At the transition-state theory on HSE06-D3(BJ)//r2SCAN+rVV10 level, the reaction O-H* + GaMe3 → O-GaMe2* + CH4 (first ligand exchange) on OH/H-terminated Si(100)-(2×1), one of each per dimer, with all OH groups on the same side of the dimer row (1.18 nm² slab cell) (remark: r2SCAN+rVV10 missed its lab check on barriers) shows a log rate (base 10, s⁻¹ per free site) with the gas at 1 Torr as the initial state, at 100 °C of 0.5, a log rate (base 10, s⁻¹ per free site) with the gas at 1 Torr as the initial state, at 200 °C of 0.4, a log rate (base 10, s⁻¹ per free site) with the gas at 1 Torr as the initial state, at 300 °C of 0.4, a log rate (base 10, s⁻¹ per free site) with the gas at 1 Torr as the initial state, at 400 °C of 0.4, a log10 of the rate constant in s⁻¹ from the adsorbed state at 100 °C of 2.3 and a log10 of the rate constant in s⁻¹ from the adsorbed state at 200 °C of 4.6.

According to r2SCAN+rVV10 + harmonic transition-state theory on rescaled rev-vdW-DF2 geometries and vibrations, near-surface outward diffusion of atomic N in the Si-terminated NiSi₂(111) slab (N areal density 2.0 nm⁻², from the energetically preferred site 2.58–5.16 Å below the surface to that in the top 2.58 Å) (remark: not checked against measurements; a whole plane shifted sideways, so it may depend on the slab's size; a lower minimum on the inner side makes the barrier from there higher) has a decadic logarithm of the 200 °C rate coefficient in s⁻¹ of 7.9, a decadic logarithm of the 300 °C rate coefficient in s⁻¹ of 8.7 and a decadic logarithm of the 400 °C rate coefficient in s⁻¹ of 9.3.

At the r2SCAN+rVV10 level, Zr(NMe2)4 adsorbed on bare monoclinic ZrO2(-111) (coverage 0.75 per nm², intact) (remark: at best metastable, as a reacted form is lower in r2SCAN+rVV10) shows a slab deformation energy of 1.29 eV, an adsorbate contribution to the deformation energy of 2.37 eV, an interaction term of the adsorption energy, with adsorbate and surface in their deformed geometries of -7.35 eV and an E_ads,nl (nonlocal dispersion part of the adsorption energy) of -1.12 eV.

According to r2SCAN with a full core hole, an O atom (neighbours Ga at 1.85 Å (which has 4 O), In at 2.09 Å (6 O), In at 2.20 Å (6 O)) in InGaZnO₄ quenched into the amorphous state at 3 K ps⁻¹ (no defects, quench #4, broadening = 1 eV, energy calibrated to expt. ZnO peak) (remark: such values missed their lab check; a learned potential made the glass) has an O K-edge absorption threshold (taken at a cross-section of 0.25 Mb) of 531.55 eV, an intensity-weighted mean energy of the O K-edge absorption (528–548 eV) of 538.65 eV, an O K-edge XANES peak energy (peak 1 of 4) of 533.1 eV, an O K-edge XAS peak position (peak 2 of 4) of 536.6 eV, an oxygen K-edge NEXAFS peak position (3rd peak out of 4) of 543.5 eV and an O K-edge NEXAFS peak position (4th of 4) of 545.9 eV.

At the ωB97X-D3(BJ) level, gaseous MoCpH(CO)3⁻ (doublet, rearranged, anion of: tricarbonyl(cyclopentadienyl)hydridomolybdenum) shows a zero point energy (ZPE) of 3.229 eV.

At the r2SCAN+rVV10 on rescaled PBEsol geometries level, the B step (close-packed, with a triangular microfacet) on the (111) surface of CoSi2 (fluorite structure, unreconstructed, terrace ending in a whole Si-Co-Si layer, one layer high, from the vicinal (110) surface with terraces 4.3 Å wide, second lowest-energy edge termination in PBEsol at midway chemical potentials, whose least coordinated atom is Si with 3 neighbours, with 1 more Si atom per period than the crystal and its terraces would have) (remark: such dipoles came out smaller than the few measured ones) shows a step dipole moment per repeat unit (positive when it reduces the work function) of 0.106 D.

According to r2SCAN with half a core hole, an O atom (neighbours Zn at 1.86 Å (which has 3 O), Ga at 1.89 Å (4 O), Zn at 1.95 Å (3 O), Zn at 2.17 Å (3 O); 2.7 Å from the defect) at an O vacancy (charge 0; the missing O was bonded to 1 Ga and 2 Zn; nearest metals Zn at 1.6 Å, Ga at 1.6 Å, Zn at 2.2 Å, Zn at 2.6 Å and Ga at 3.3 Å) in amorphous indium gallium zinc oxide with an atomic ratio of In:Ga:Zn = 1:3:6 (remark: such values missed their lab check; a learned potential made the glass) has a chemical shift of the O K absorption edge onset vs. the same atom with the defect absent of -0.38 eV and a defect-induced shift of the same atom's O K-edge absorption centroid of -0.07 eV.

According to HSE06 on r2SCAN+rVV10 geometries, t-Hf₀.₅Zr₀.₅O₂:Pb (P42/nmc) with 3.12% Pb on the cation sublattice and 1.56% charge-compensating V_O on the O sublattice (0 GPa, Zr₁₆Hf₁₅PbO₆₃ quasirandom supercell, single configuration) (remark: not checked against measurements) has a calculated energy band gap (counting any defect levels) of 4.41 eV.

According to harmonic transition-state theory on rev-vdW-DF2, acac ligand loss from Al(C₂H₅)(acac)* to give Al(C₂H₅)* and acac* on CoAl(110) with Al/Co termination (acac: acetylacetonate) (remark: this method missed its lab check on barriers; the saddle has no imaginary mode on a rigid slab; DFT didn't follow the whole path) has a log10 of the reverse rate constant in s⁻¹ at 300 °C, per site at unit coverages of 10.4.

At the vdW-DF2 level, CoCp2 adsorbed on bare W(110) (coverage 0.88 per nm², intact) (remark: the same calculation in r2SCAN+rVV10 missed its lab check; partly dissociated, with a bond stretched by over 18%) shows an Ead (negative values indicate attraction to the surface) of -2.46 eV.

According to DFT-r2SCAN, an O atom (bonded to 2 In and 1 Zn; to 1 In and 3 Zn without the defect; 3.82 Å from the defect) at interstitial H (charge -1; as a hydroxyl; nearest metals Zn at 2.4 Å, In at 2.5 Å, Zn at 2.7 Å, Zn at 2.7 Å and In at 2.9 Å) in amorphous In-Ga-Zn oxide (In:Ga:Zn = 2:1:2) (remark: not checked against measurements; a learned potential made the glass; metals trap two of the electrons, and in HSE06 such forms are almost never as stable as charge +1; includes a lasting rearrangement of the glass; without the cell's charged background, about 0.2 eV higher per unit of positive charge; with the core hole its sign may differ) has an initial-state contribution to the O 1s binding energy shift from the average over O atoms in the defect-free film of -0.84 eV and an O 1s binding energy shift in the initial-state approximation, relative to the same atom without the defect of -0.76 eV.

At the scalar-relativistic r2SCAN level, a free pair of neutral helium and manganese atoms (positive sign corresponds to δ+ on Mn, lowest electronic state obtained) shows an electric dipole moment μ(r = 0.6 Å) of 1.98 D, an electric dipole moment μ(r = 0.7 Å) of 1.81 D, an electric dipole moment μ(r = 0.8 Å) of 1.87 D, an electric dipole moment μ(r = 0.9 Å) of 1.37 D, an electric dipole moment μ(r = 1 Å) of 0.76 D and an electric dipole moment μ(r = 1.1 Å) of 0.04 D.

According to B2GP-PLYP-D3(BJ)//ωB97X-D3(BJ), the electron-induced heterolytic cleavage Ir(O)H → IrH⁺ + O⁻ in the gas phase (remark: not checked against measurements) has a thermochemical reaction threshold ΔE(0 K) of 12.29 eV.

According to one-shot HSE06 on r2SCAN+rVV10 orbitals and geometries, a free-standing (-111) film of 6 cation layers cut from monoclinic (P21/c) ZrO2 (bare, doped with 1 La for Zr and 1 interstitial H per 44 Å² cell, dopants in the outermost cation layer) (remark: not checked against measurements; the k-mesh can miss a band edge) has an IE (dopant-side face) of 6.42 eV, an ionization energy at the surface far from the dopants of 7.60 eV, a surface electron affinity on the side of the slab closer to the dopants of 1.35 eV, an electron affinity (EA) at the face farther from the dopants of 2.53 eV and a calculated energy band gap (counting any surface states) of 5.07 eV.

According to r2SCAN + Boltzmann transport with a constant mean free path, CaGa₄ in I4/mmm, no. 139 (r2SCAN lattice parameters and atomic positions) (remark: this method missed its lab check; so anisotropic that a polycrystal's value can lie far from the mean) has a 1/(e·abs(mean RH)) at 295 K of 1.14 ×10²² cm⁻³ and a Hall mobility per nm of mean free path at 295 K of 2.56 cm²/Vs.

According to RPBE, S-for-Al substitution at the Σ9 (221)[1-10] STGB of CsCl-type NiAl (area per solute atom of 0.74 nm²) (remark: not checked against measurements; the cut leaves faces that lie above the crystal's plain ones) has a solute-induced change in the work of separation per solute atom in the Rice-Wang model, lowest-energy site on either fracture surface (negative = embrittling) of -1.94 eV.

According to r2SCAN+rVV10, an inhibitor layer of (dimethylamino)trimethylsilane (bound by SiMe3(NMe2) → SiC3H9* + C2H6N*) on Mo(110), with half a layer of O in threefold hollows (2×1) (1.82 nm² cell, 0.6 molecules per nm²) (remark: sensitive to the site) has a mean Si–O bond distance between adsorbate and surface of 1.71 Å, a Bader charge of the largest adsorbed moiety of a molecule, averaged over the molecules of 0.85 e and a change in cell dipole moment relative to the uninhibited surface, positive with the positive end outward of 0.85 e Å.

According to DFT-r2SCAN, a Ga atom (bonded to 4 O; 2.68 Å from the defect) at an O vacancy holding one H (charge +1; as H on metal; the missing O was bonded to 1 In and 2 Ga; nearest metals Zn at 2.0 Å, In at 2.3 Å, Ga at 2.7 Å, Ga at 3.1 Å and Ga at 3.4 Å) in amorphous indium gallium zinc oxide with an atomic ratio of In:Ga:Zn = 1:4:1 (remark: such values missed their lab check; a learned potential made the glass; includes a lasting rearrangement of the glass) has a ⁷¹Ga NMR quadrupolar coupling parameter C_Q of 18.9 MHz and an asymmetry parameter η of the electric field gradient tensor of 0.57.

At the r2SCAN ΔSCF on HSE06 geometries level, a Ge atom (bonded to 4 O at 1.74 to 1.75 Å; 4.4 Å into the amorphous GeO2 from the interface) in a stack of atomistic model 2 of GeO₂ on the (001) surface of germanium (remark: atoms' shifts narrowly missed their lab check; one small model of the interface; includes this model's interface dipole) shows a ΔBE(Ge 2p) vs. the mean in the Ge interior of 2.13 eV.

According to r2SCAN on r2SCAN+rVV10 geometries, a freestanding (001)-oriented HfO₂ thin film 12 cation layers thick, cut from the ferroelectric orthorhombic Pca2_1 phase (P along c, adsorption of 1 OH⁻ on the P+ surface and 1 H⁺ on the P− surface per 26 Å²) (remark: not checked against measurements; sensitive to the arrangement of H) has a vacuum level of the positively polarized surface relative to the negatively polarized surface of 0.63 eV.

At the binary-encounter-Bethe (BEB) theory on Hartree-Fock orbitals with an ωB97M-V threshold level, gaseous TiF4(SMe2) (name: (dimethyl sulfide)tetrafluorotitanium) (remark: not checked against measurements; Hartree-Fock's electronic state may differ from DFT's) shows a maximum total electron-impact ionization cross section of 14.5 Å² and an electron energy at the peak of the ionisation cross section of 96 eV.

At the scalar-relativistic r2SCAN level, a free pair of neutral sodium and hafnium atoms (lowest state found, repulsive part of V(R), classical collision of moving Na with stationary Hf, lab-frame projectile energy) (remark: not checked against measurements) shows an elastic stopping cross section at 113 eV of 81.8 eV Å², an elastic stopping cross section at 339 eV of 141 eV Å², an elastic stopping cross section at 1129 eV of 244 eV Å² and an elastic stopping cross section at 3386 eV of 367 eV Å².

According to RPA@PBEsol//r2SCAN+rVV10, aniline adsorbed on a free monolayer of MoS2 (molecularly adsorbed at 0.72 per nm²) (remark: not checked against measurements) has an Ead (negative values indicate attraction to the surface) of -0.53 eV.

At the r2SCAN-D4//PBE0-D3(BJ) level, the gas-phase reaction Ni(EtCp)2 + HF → Ni(EtCp)F + EtCpH (remark: not checked against measurements) shows an enthalpy of reaction at 298 K of 62.4 kJ mol⁻¹.

According to transition-state theory on rev-vdW-DF2//r2SCAN+rVV10, the reaction [C11H19O2]* + MoCl5 → Cl* + [C11H19O2]MoCl4 at a full inhibitor layer of 2,2,6,6-tetramethyl-3,5-heptanedione (enol) (bound by Hthd + NH2* → C11H19O2* + NH3; 1.7 per nm²), less one molecule per cell, on amorphous Si₃N₄ film surface with NH₂ and NH site densities of 4.3 and 4.3 nm⁻², respectively (1.16 nm² surface unit cell, gas-phase pressure of 10 Pa) (remark: not checked against measurements; a higher saddle may lie on the way; from a constrained structure, not a true saddle; its edge-sharing tetrahedra may be unusually reactive; its electronic state is in doubt; one patch of a glass that a learned potential made; the adsorbed precursor is ionized, so this holds only at about one per cell; the reference layer relaxed to a lower form; the slab has a lower form; with estimated vibrations) has a base-10 logarithm of the per-site net rate in s⁻¹ at 250 °C, assuming no competing reactions of -26.0, a base-10 logarithm of the per-site net rate in s⁻¹ at 400 °C, assuming no competing reactions of -20.7 and a base-10 logarithm of the per-site net rate in s⁻¹ at 550 °C, assuming no competing reactions of -17.3.

At the DFT-HSE06 level, a Sb-on-Zn substitution (SbZn) in zincite (zinc monoxide) (charge +2, spin 1/2, about C3v symmetry, nucleus: Zn with 4 O at 1.96 to 2.05 Å, 5.16 Å from the atom with the most spin) (remark: this charge is never the stable one; the isotropic part lacks core polarization) shows an isotropic hyperfine coupling constant of ⁶⁷Zn of 2.23 MHz and a b(⁶⁷Zn) (hyperfine convention A∥ = a + 2b) of 0.23 MHz.

According to ωB97X-D3(BJ), gaseous IF4⁺ (singlet, cation of: iodine tetrafluoride) has a zero point energy (ZPE) of 0.270 eV, a lowest vibrational frequency in the harmonic approximation of 129 cm⁻¹ and a highest harmonic vibrational frequency of 778 cm⁻¹.

According to PBEsol on r2SCAN geometries, carbon on a nitrogen site at an I1-type (0001) stacking fault in aluminium nitride in P6₃mc, no. 186 (defect charge of -1) (remark: not checked against measurements) has a dopant segregation energy at the site closest to the fault plane, taken from the side of the polar fault with the lower dopant energy, negative values meaning segregation is favored of 0.019 eV and a minimum segregation energy over sites near the planar fault, for the side of the polar fault on which the defect has the lower energy, negative if bound to the fault of 0.006 eV.

At the rev-vdW-DF2//r2SCAN+rVV10 level, AlCl₃/GaN(10-10), clean surface (molecularly adsorbed at 1.01 per nm²) (remark: not checked against measurements; counts from the monomer, though the vapour can be largely dimers; at best metastable, as a reacted form is lower in r2SCAN+rVV10) shows an Ead (negative values indicate attraction to the surface) of -3.12 eV.

At the PBEsol + Landauer transport level, Ta substituting for Mo at the (112)[1-10] symmetric tilt grain boundary in C11b MoSi2 (4.89 solute atoms per nm²) (remark: the same calculation in r2SCAN missed its lab check on pure metals' clean boundaries; may not be converged; sensitive to the cell, as the crystal has few channels) shows a solute contribution to the specific grain boundary resistance of 29.2 fΩ m², a specific resistance of 42.9 fΩ m², an electron reflection coefficient R (mean) of 86.1 % and a Landauer–Büttiker conductance per unit area of 0.02006 ×10¹⁵ S/m².

According to scalar-relativistic ωB97M-V, a free pair of neutral aluminum and barium atoms (zero of energy at infinitely separated atoms, lowest electronic state obtained) (remark: not checked against measurements) has a V(r = 0.25 Å) of 7653.6 eV, a V(r = 0.3 Å) of 5100.4 eV, a V(r = 0.35 Å) of 3502.6 eV, a V(r = 0.4 Å) of 2458.8 eV, a V(r = 0.45 Å) of 1779.3 eV and a V(r = 0.5 Å) of 1328.5 eV.

According to vdW-DF2, CF₂ on the Ru(0001) surface covered by one monolayer of H occupying fcc threefold hollows (coverage 0.99 per nm², reacted: CHF2 (with H from the surface, on Ru)) (remark: not checked against measurements; other products may be lower) has an adsorption energy with surface reaction, referenced to the gas-phase molecule (exothermic negative) of -1.77 eV.